DFT results

- monoclinic Ir2 Ni3 Pt2 in C2/m: HISS theoretical band gap 0.00 eV
- MgRuNiAl in F-43m, (110) surface, 16.8 Å film: optB88-vdW theoretical band gap 0.00 eV
- (100)-oriented tetragonal Ge1 Sc2 Te4 surface in I-4m2, d_slab = 8.7 Å: DFT-PBEsol theoretical band gap 0.47 eV
- orthorhombic B1 Cu1 Ir1 in Fdd2: DFT (LDA) theoretical band gap 0.00 eV
- (110)-oriented tetragonal Cu8 Ir1 surface in I4/mmm, d_slab = 10.8 Å: optB86b-vdW theoretical band gap 0.00 eV
- (111)-oriented cubic Al2 N1 Y6 surface in Fm-3m, d_slab = 21.9 Å: DFT-HSE06 theoretical band gap 0.00 eV
- LiPbTeF in P4/nmm: HSE12 theoretical band gap 1.99 eV
- (11-20)-oriented rhombohedral Se2 Y3 surface in R-3m, d_slab = 5.8 Å: DFT-r2SCAN theoretical band gap 0.00 eV
- rhombohedral Hf1 Pt1 Se6 Sn1 in R3, free-standing 2D crystal, 1-layer: rVV10 theoretical band gap 0.77 eV
- RbK2ReO4 in I-4: DFT-HSE06 theoretical band gap 3.43 eV
- InGa4N2As3 in R3m: HSEsol theoretical band gap 0.00 eV
- Y3Cu4Zn2 in C2/m, (010) surface, 4.3 Å film: DFT-HSE06 theoretical band gap 0.00 eV
- (11-20)-oriented trigonal Al2 In1 P2 Sb1 surface in P3m1, d_slab = 4.1 Å: DFT-PBEsol theoretical band gap 1.79 eV
- tetragonal Br5 In1 Na4 in I4/m: HISS+SOC theoretical band gap 3.48 eV
- Al1 La3 Pd6 Zn2, (10-10) slab, with a thickness of about 10 Å, orientation given in the ordered crystal's own axes: DFT-HSE06 theoretical band gap 0.00 eV
- (100)-oriented tetragonal Ba1 Ca1 Pt1 surface in P4/nmm, d_slab = 7.1 Å: DFT-HSE06 theoretical band gap 0.00 eV